First-principles data

According to harmonic transition-state theory on optB88-vdW//rev-vdW-DF2, the CH3F* → CH3* + F* step on Al-terminated D0₂₃-ZrAl3(110) (remark: the same calculation in rev-vdW-DF2 missed its lab check on barriers) has a log10 of the forward rate constant in s⁻¹ (200 °C) of 9.2, a log10 of the forward rate constant in s⁻¹ (300 °C) of 9.9, a log10 of the forward rate constant in s⁻¹ (400 °C) of 10.4, a log10 of the backward rate constant in s⁻¹ (300 °C, per site at unit coverages) of -12.2 and a log10 of the reaction probability per collision from the gas (300 °C) of -2.2.

According to RPBE, H at the coincidence interface of W(001) with TiN(001) (one solute atom per 0.80 nm², matched at 8:9 surface cells, rotated by 45°, TiN strained by -0.2% and -0.2%) (remark: not checked against measurements; an idealized interface, with no sites tried inside the TiN) has a segregation energy from an interstitial site in bulk W (negative if bound) (most stable site) of -1.14 eV.

According to PBEsol ΔSCF on HSE06 geometries, a Hf atom (bonded to 4 O at 2.04 to 2.15 Å and 2 N at 2.37 to 2.41 Å; 3.1 Å from the defect's centre; 0.9 Å into the amorphous HfO2 from the interface at the N face (000-1) of GaN) at an N dangling bond (backed by three Ga) (charge 0; spin moment 1 μB; 1.2 Å into the GaN from the interface at the N face (000-1) of GaN) in a stack of HfO2/GaN(0001) stack (remark: atoms' shifts narrowly missed their lab check; one small model of the interface; the frozen core made Hf's shifts 21% too large in test molecules) has an initial-state part of the Hf 4f shift (relative to the mean line inside the amorphous HfO2 without the defect) of 0.28 eV and a final-state (screening) part of the Hf 4f shift (relative to the mean line inside the amorphous HfO2 without the defect) of -0.20 eV.

At the HSE06 hybrid DFT level, an Y dopant on a Sb site (YSb) in orthorhombic antimony selenide (Wyckoff 4c, CN = 6 (Se), d_avg = 2.95 Å) (remark: the carriers may be the host's own; a charge may not be stable) shows a transition level below conduction band (0/-2) of 0.07 eV.

According to HSE06 hybrid DFT, Re on Ti's site in rutile TiO2 [P42/mnm] (charge 0, spin 3/2, about D2h symmetry, nucleus: Ti with 6 O at 1.93 to 1.99 Å, 3.58 Å from the atom with the most spin, mean of 4 alike) has a net spin on the atom (in its Voronoi cell) of 0.025 electrons, a net s spin on the atom (in its PAW sphere) of 0.001 electrons, a net p spin on the atom (in its PAW sphere) of 0.001 electrons and a net d spin on the atom (in its PAW sphere) of 0.025 electrons.

According to r2SCAN on HSE06 geometries, Li on Mg's site in MgO [Fm-3m] (charge +1, spin 1, about Cs symmetry, nucleus: O with 6 Mg at 2.08 to 2.14 Å, 2.95 Å from the atom with the most spin, mean of 2 alike) (remark: HSE06, which gave the structure, may spread the hole too far; in a test radical the isotropic part was over 25% off the all-electron value) has an isotropic ¹⁷O hyperfine coupling a of -2.35 MHz and an axial ¹⁷O hyperfine coupling b (A∥ = a + 2b) of -3.32 MHz.

According to LC-ωPBE-D3(BJ)/SMD//B3LYP-D4, the wet-etch step cleaving the Si-H bond of SiH(GeH3)2-H (SiGe cluster model) with OH⁻ and N(CH3)4⁺ in water (microsolvated by 3 additional H2O, c(preassociated etchant) = 1 mol/L, associative path) (remark: this method missed its lab check; the change with temperature is unreliable; rough, as its top isn't a saddle) has a log10 of the Eyring rate per bond in s⁻¹ (80 °C, 1 mol/L of preassociated etchant) of 1.2.

At the r2SCAN meta-GGA level, the (100) surface plane of boron nitride (BN) [F-43m] (relaxed 1×1 slab with B and N terminations, thickness 18.0 Å, interlayer spacing at the cut 0.90 Å, B-terminated side, N at a depth of 0.85 Å from the outermost atom) (remark: may depend on the slab's thickness) shows an outward displacement from the bulk site of 0.01 Å, a lateral displacement from the bulk site of 0.00 Å, a Bader charge of -2.36 e, a shortest N-B distance of 1.531 Å and an atomic magnetic moment of 0.03 μB.

According to HSE06 on r2SCAN geometries, interstitial Mg at the perfect screw dislocation in silicon (Si) [Fd-3m] (Burgers vector 1/2⟨110⟩, line along ⟨110⟩, core structure: glide set, reconstructed with a double period, one defect per 15.4 Å of line) (remark: the same calculation in r2SCAN missed its lab check; the clean core has a lower form, which was corrected for; an electronic state is unsure) has a binding energy to the dislocation (positive if they attract, Fermi level 0.22 eV above the valence band) of 1.04 eV and a binding energy to the dislocation (positive if they attract, Fermi level 0.95 eV above the valence band) of 1.67 eV.

At the ωB97M-V//ωB97X-D3(BJ) level, the gas-phase abstraction Sc(MeCp)3 + CH3 → Sc(cyclo[C(CH2)CHCHCHCH])(MeCp)2 + CH4 (remark: this method missed its lab check on activation energies) shows an activation enthalpy at 298 K (from separated reactants, doublet path) of 37.9 kJ/mol.

At the HSE06 on r2SCAN geometries level, a Ga atom (bonded to 4 O; 3.57 Å from the defect) at interstitial H (charge -1; as a hydroxyl; nearest metals Ga at 2.1 Å, Ga at 2.3 Å, In at 2.4 Å, Zn at 2.7 Å and Zn at 3.2 Å) in amorphous InGaZnO_x (In/Ga/Zn molar ratio 2/3/1) (remark: such values missed their lab check; a learned potential made the glass; the structure isn't a minimum in HSE06; metals trap two of the electrons, and in HSE06 such forms are almost never as stable as charge +1) shows a quadrupole coupling C_Q of ⁷¹Ga of 17.9 MHz.

At the HSE06 hybrid DFT level, the Cu–Ge complex (Cu_i–Ge_Si) in alpha-quartz silica [P3221] (charge +2, spin 1/2, about C1 symmetry, nucleus: O with 1 Si at 1.68 Å, 1 Ge at 1.78 Å and 1 Cu at 2.16 Å, 2.16 Å from the atom with the most spin) shows an isotropic ¹⁷O hyperfine coupling a of -29.0 MHz, an axial ¹⁷O hyperfine coupling b (A∥ = a + 2b) of -7.81 MHz, a net spin on the atom (in its Voronoi cell) of 0.040 electrons, a net s spin on the atom (in its PAW sphere) of 0.004 electrons and a net p spin on the atom (in its PAW sphere) of 0.035 electrons.